Calculated properties

| Formula | Space group | Case | Theory | Result |
|---|---|---|---|---|
| Ca$_{2}$BN$_{2}$Cl (001) surface | Pnma | 13.4 Å thick | DFT-HSE06 | E$_{vac}$ − E$_{CBM}$ 2.60 eV |
| CeRuSn (010) surface | C2/m | 4.8 Å thick | DFT-r2SCAN | average DOS within approximately ±0.2 eV of the Fermi level 1.016 states/eV per atom |